| formula | space group | theory | result |
|---|---|---|---|
| Al3 Bi2 In1 P2 | #35 | LDA | average DOS within approximately ±0.2 eV of the Fermi level 0.053 states/eV per atom |
| intermetallic Ti3Os | #71 | r2SCAN | average DOS within approximately ±0.2 eV of the Fermi level 1.004 states/eV per atom; mean carrier speed at the Fermi energy 2.755 10⁵ m/s |